DFT results

Ag2CdSiS4 (I-42m), (100) surface, 8.3 Å film | hybrid DFT (HSE06) | specific surface energy 0.72 J/m²
tetragonal Y5Au4Al (P4/mmm), (110) surface, 10.1 Å film | DFT-LDA | specific surface energy 1.40 J/m²
tetragonal BaZnAlSi2 (I-4m2), (100) surface, 4.4 Å film | DFT (r2SCAN) | specific surface energy 0.75 J/m²
trigonal NaLiZnTe2 (P3m1), (11-20) surface, 11.0 Å film | PET-MAD-S 1.6 (machine-learned potential) | specific surface energy 0.32 J/m²
orthorhombic HfPtSi2 (Pmn2_1), (010) surface, 17.1 Å film | r2SCAN+rVV10 (remark: doubtful: it includes the strain energy of another functional's geometry) | specific surface energy 2.12 J/m²
monoclinic Ca3PdNi (P2_1/m), (010) surface, 6.2 Å film | PET-OMat-S (machine-learned potential) | specific surface energy 0.61 J/m²
monoclinic MgZn2Te3 (Cc), (010) surface, 6.6 Å film | optPBE-vdW (remark: doubtful: it includes the strain energy of another functional's geometry) | specific surface energy 0.42 J/m²
tetragonal VNi2Ga (P4/mmm), (110) surface, 7.4 Å film | vdW-DF-cx (remark: doubtful: it includes the strain energy of another functional's geometry) | specific surface energy 2.16 J/m²